formula, symmetry, system, theory, result
Ag6AlSb, Pmm2, +1% uniaxial strain along [010], PET-OMAD-S (machine-learned potential), "E_strain 0.291 meV per atom; uniaxial stress (+ tensile, − compressive) 0.500 GPa"
Pb₃ZrTi₂O₉, "Pm, no. 6", +3.6% equibiaxial strain in (001), MACE-MPA-0+D3(BJ) (machine-learned potential), E_strain 19.15 meV per atom; mean in-plane normal stress in the tension-positive convention 5.886 GPa
In₄GaP₃Sb₂, "R3m, no. 160", "ε_biax = +1.5% in the (0001) plane, all other strains zero", PBEsol, E_strain 4.685 meV per atom; mean in-plane normal stress in the tension-positive convention 1.781 GPa
Cd₅S₃Se₂, "R3m, no. 160", "ε_biax = -1.5% in the (112̄0) plane, all other strains zero", PET-MAD-S 1.6 (machine-learned potential), E_strain 4.772 meV per atom; mean in-plane normal stress in the tension-positive convention -1.941 GPa